Ba4SeS3 (space group Cmmm), N(S), site 2d at 0 0 0.5, in the growth that favours it most by r2SCAN+rVV10 with HSE06 band edges -> formation energy with Fermi level in mid gap 1.53 eV